Computed values

dielectric-dependent PBE0 gives a film of La₀.₆Hf₀.₄O₁.₇ on Si₃Ge (remark: a learned potential made the glass; this method failed its lab check) a theoretical insulator band gap of 5.669 eV. r2SCAN+rVV10 gives LiTl(110) on a B(011̄2) substrate a shortest interfacial contact distance of 2.32 Å and an interface dipole of -1.13 eV. r2SCAN+rVV10 predicts that Fm-3m PtIn2(110) on Pnma AlO2H(100) (remark: this method failed a lab check: work of separation) has an ideal work of separation (W_sep) of 0.37 J/m^2. r2SCAN with HSE06 band edges gives the LuSi/Si(111) interface, with segregated N (remark: this method failed its lab check) an electron barrier height of 0.39 eV and a hole barrier height of 0.73 eV. r2SCAN+rVV10 predicts that an Ir(001) coating on ScN(001) has a film–substrate separation of 2.29 Å. r2SCAN+rVV10 with HSE06 band edges predicts that Cr₂AlC(0001) on an InGaN₂(010) [wurtzite (10-10)] substrate (remark: this method failed a lab check: a barrier's change between two metals on one substrate) has an electron barrier height of -0.17 eV and a hole barrier height of 1.76 eV. r2SCAN with HSE06 band edges gives the AgZn/diamond(111) interface (remark: this method failed its lab check) an electron barrier height of 4.23 eV and a hole barrier height of 1.06 eV. r2SCAN with HSE06 band edges gives the TiAl₂/CdTe(110) interface (remark: this method failed its lab check) an electron barrier height of -0.04 eV and a hole barrier height of 1.28 eV. r2SCAN with HSE06 band edges gives the Be/In₂AsP(110) interface (remark: this method failed a lab check: a barrier's change between two contacts on one III–V crystal; this method failed a lab check: a barrier's change between two nitrides or other such compounds on Si or Ge) an electron barrier height of -0.43 eV and a hole barrier height of 1.18 eV. r2SCAN+rVV10 predicts that hexagonal MoS₂(0001) on a cubic ZrO₂(111) substrate has an ideal work of separation (W_sep) of 0.36 J/m^2, a shortest interfacial contact distance of 3.11 Å and an interface dipole of -0.02 eV. r²SCAN gives ErSi on O-terminated diamond(110) an interface energy per unit area of -3.45 J/m^2. r2SCAN+rVV10 with HSE06 band edges predicts that the monolayer arsenene/Ti₂CCl₂ interface (remark: this method failed a lab check: a barrier's change between two contacts, against spectra) has an electron barrier height of 1.127 eV and a hole barrier height of 0.978 eV. HSE06+SOC predicts that an In₀.₇₅Ga₀.₂₅As/In₀.₈₇₅Al₀.₁₂₅P heterostructure, strained to InP (001) has a conduction-band offset (second layer minus the first layer) of 0.595 eV, a valence-band offset (first layer minus the second layer) of 0.530 eV, a theoretical energy gap of the first layer of 0.448 eV and a theoretical energy gap of the second layer of 1.573 eV. HSE06+SOC gives a GaAs₀.₄₃₇₅P₀.₅₆₂₅/In₀.₅₆₂₅Ga₀.₄₃₇₅As₀.₁₈₇₅P₀.₈₁₂₅ heterostructure, strained to GaAs (001) a conduction-band offset (second layer minus the first layer) of -0.251 eV, a valence-band offset (first layer minus the second layer) of 0.129 eV, a theoretical energy gap of the first layer of 1.711 eV and a theoretical energy gap of the second layer of 1.588 eV. r²SCAN predicts that the crystalline Os₃Pd/Al₂O₃ interface, interfacial oxygen 2 nm⁻² (remark: a learned potential made the glass) has a metal work function after separation from the dielectric of 5.649 eV and a work of separation with slabs frozen at the interface geometry of 1.639 J/m^2. r2SCAN+rVV10 gives TiS₃(001) on an AgTcO₄(001) substrate an ideal work of separation (W_sep) of 0.27 J/m^2, a shortest interfacial contact distance of 2.95 Å and an interface dipole of -0.34 eV. r2SCAN+rVV10 gives HfW₂(100) on a WO₃(001) substrate a shortest interfacial contact distance of 2.09 Å and an interface dipole of -1.98 eV. r2SCAN+rVV10 with HSE06 band edges predicts that an AgGaS₂(110)/AgAlS₂(110) heterostructure, coincidence cell 2 (remark: not checked against measurements) has a valence-band offset (film minus the substrate) of 0.35 eV and a conduction-band offset (film minus the substrate) of -0.57 eV. HSE06 with r2SCAN's spin-orbit shift predicts that the 2D heterostructure MoSeS/PtSTe has a theoretical energy gap of the bottom layer of 1.230 eV and a theoretical energy gap of the top layer of 1.938 eV. HSE06+SOC predicts that In0.625Al0.375As0.5625P0.4375/InP on InP(110) has a conduction-band offset (second layer minus the first layer) of -0.197 eV, a valence-band offset (first layer minus the second layer) of 0.113 eV, a theoretical energy gap of the first layer of 1.468 eV and a theoretical energy gap of the second layer of 1.384 eV. r2SCAN with HSE06 band edges gives Y3Ge5 on GaSb(001) (remark: this method failed a lab check: a barrier's change between two contacts on one III–V crystal; this method failed a lab check: a barrier's change between two nitrides or other such compounds on Si or Ge) an electron barrier height of 0.09 eV and a hole barrier height of 0.45 eV. r²SCAN gives the crystalline Hf₃Cd/Al₂O₃ interface, interfacial oxygen 4.5 nm⁻² (remark: a learned potential made the glass; this method failed its lab check) a WF_eff of 3.853 eV. r2SCAN with HSE06 band edges gives the TiNi₂Ga/AlGaAs₂(110) interface (remark: this method failed its lab check) an electron barrier height of 0.74 eV and a hole barrier height of 1.00 eV. r2SCAN with HSE06 band edges gives the Ni₂Ge/InAlP₂(001) interface (remark: this method failed a lab check: a barrier's change between two contacts on one III–V crystal; this method failed a lab check: a barrier's change between two nitrides or other such compounds on Si or Ge) an electron barrier height of 1.28 eV and a hole barrier height of 0.95 eV. r²SCAN gives ZrPd3 on GaN(0001) an interface energy per unit area of 1.51 J/m^2. r2SCAN+rVV10 predicts that Fe₃Al₂Si₄(001) on a Ba₂PbO₄(112) substrate has a shortest interfacial contact distance of 1.61 Å and an interface dipole of 1.15 eV. r2SCAN with hybrid band edges gives amorphous Pr0.8Al0.2O1.5 on 4H-SiC (remark: a learned potential made the glass; this method failed a lab check: barrier for electrons; 4f levels left out) a conduction-edge offset (insulator relative to the semiconductor) of 0.188 eV. r2SCAN+rVV10 gives ZrNi₃(101̄1) on a Th₃N₄(0001) substrate (remark: this method failed a lab check: work of separation) an ideal work of separation (W_sep) of 2.48 J/m^2. HSE06+SOC predicts that a GaAs/GaAs₀.₈₇₅P₀.₁₂₅ heterostructure, strained to GaAs₀.₂₅P₀.₇₅ (001) has a conduction-band offset (second layer minus the first layer) of 0.061 eV, a valence-band offset (first layer minus the second layer) of 0.077 eV, a theoretical energy gap of the first layer of 1.444 eV and a theoretical energy gap of the second layer of 1.582 eV. r2SCAN+rVV10 predicts that Pm-3m RuAl(110) on P31c Si3N4(10-10) has a shortest interfacial contact distance of 1.92 Å and an interface dipole of -1.44 eV. r2SCAN+rVV10 with HSE06 band edges gives a Zr(0001) coating on ThO₂(111) an electron barrier height of 1.49 eV. r2SCAN+rVV10 predicts that GaP(110) on a MnF₂(100) substrate has an ideal work of separation (W_sep) of 0.58 J/m^2, a shortest interfacial contact distance of 1.92 Å and an interface dipole of -0.51 eV.